r²SCAN + SOC gives C6H8CdI2N4 (No. 15) a valence-band spin splitting of 0.00 meV, a spin-splitting parameter α of the valence band of 0.00 eV Å, a conduction-band spin splitting of 0.00 meV and a conduction-band spin-splitting coefficient α of 0.00 eV Å.